isolated system of one neutral tin atom and one neutral mercury atom, lowest electronic state found, relative to the separate atoms | scalar-relativistic ωB97M-V (remark: not checked against measurements) | two-body interaction energy at 0.4 Å separation 8679.1 eV | two-body interaction energy at 0.45 Å separation 6062.3 eV | two-body interaction energy at 0.5 Å separation 4386.0 eV | two-body interaction energy at 0.6 Å separation 2464.9 eV | two-body interaction energy at 0.7 Å separation 1428.1 eV | two-body interaction energy at 0.8 Å separation 851.1 eV
isolated system of one neutral nitrogen atom and one neutral niobium atom, lowest electronic state found, relative to the separate atoms | scalar-relativistic MP2 (remark: not checked against measurements) | two-body interaction energy at 0.7 Å separation 200.5 eV | two-body interaction energy at 0.9 Å separation 61.52 eV | two-body interaction energy at 1 Å separation 32.36 eV | two-body interaction energy at 1.1 Å separation 15.32 eV | two-body interaction energy at 1.2 Å separation 5.259 eV | two-body interaction energy at 1.3 Å separation -0.743 eV
isolated system of one neutral nitrogen atom and one neutral cesium atom, lowest electronic state found, relative to the separate atoms | scalar-relativistic r2SCAN (remark: not checked against measurements) | two-body interaction energy at 1.1 Å separation 41.93 eV | two-body interaction energy at 1.2 Å separation 25.03 eV | two-body interaction energy at 1.3 Å separation 14.68 eV | two-body interaction energy at 1.4 Å separation 8.428 eV | two-body interaction energy at 1.5 Å separation 4.704 eV | two-body interaction energy at 1.6 Å separation 2.532 eV
isolated system of one neutral helium atom and one neutral fluorine atom, lowest electronic state found, relative to the separate atoms | scalar-relativistic MP2 (remark: not checked against measurements) | two-body interaction energy at 0.25 Å separation 295.8 eV | two-body interaction energy at 0.3 Å separation 191.4 eV | two-body interaction energy at 0.35 Å separation 127.3 eV | two-body interaction energy at 0.4 Å separation 86.81 eV | two-body interaction energy at 0.45 Å separation 60.66 eV | two-body interaction energy at 0.5 Å separation 43.55 eV
isolated system of one neutral hydrogen atom and one neutral tantalum atom, lowest electronic state found, relative to the separate atoms | scalar-relativistic PBE0 (remark: not checked against measurements; lacks spin-orbit coupling, which matters here) | two-body interaction energy at 0.45 Å separation 173.7 eV | two-body interaction energy at 0.5 Å separation 128.2 eV | two-body interaction energy at 0.6 Å separation 72.09 eV | two-body interaction energy at 0.7 Å separation 41.93 eV | two-body interaction energy at 0.8 Å separation 24.85 eV | two-body interaction energy at 0.9 Å separation 14.65 eV
isolated system of one neutral boron atom and one neutral arsenic atom, lowest electronic state found, relative to the separate atoms | scalar-relativistic Hartree-Fock (remark: not checked against measurements) | two-body interaction energy at 0.8 Å separation 76.76 eV | two-body interaction energy at 0.9 Å separation 49.84 eV | two-body interaction energy at 1 Å separation 32.45 eV | two-body interaction energy at 1.1 Å separation 20.67 eV | two-body interaction energy at 1.2 Å separation 12.66 eV | two-body interaction energy at 1.3 Å separation 7.377 eV
isolated system of one neutral rubidium atom and one neutral platinum atom, lowest electronic state found, relative to the separate atoms | scalar-relativistic MP2 (remark: not checked against measurements; lacks spin-orbit coupling, which matters here) | two-body interaction energy at 1.1 Å separation 146.0 eV | two-body interaction energy at 1.2 Å separation 91.47 eV | two-body interaction energy at 1.3 Å separation 57.28 eV | two-body interaction energy at 1.4 Å separation 35.46 eV | two-body interaction energy at 1.5 Å separation 21.41 eV | two-body interaction energy at 1.6 Å separation 12.39 eV
isolated system of one neutral niobium atom and one neutral barium atom, lowest electronic state found, relative to the separate atoms | scalar-relativistic r2SCAN (remark: not checked against measurements) | two-body interaction energy at 0.35 Å separation 8652.5 eV | two-body interaction energy at 0.4 Å separation 5953.0 eV | two-body interaction energy at 0.45 Å separation 4284.9 eV | two-body interaction energy at 0.5 Å separation 3181.2 eV | two-body interaction energy at 0.6 Å separation 1820.5 eV | two-body interaction energy at 0.7 Å separation 1056.4 eV